DFT results

compound & symmetry & theory & La 5d orbital occupancy per atom & lanthanum 5d band centre (filled states only, Fermi level at zero) [eV] & La 4f orbital occupancy per atom & lanthanum 4f band centre (filled states only, Fermi level at zero) [eV] & Sc 3d orbital occupancy per atom & scandium 3d band centre (filled states only, Fermi level at zero) [eV] \\
\hline
La5Sc4Au4 & I4/m & r2SCAN & 2.4 & -1.44 & 0.1 & -1.33 & 1.8 & -1.25 \\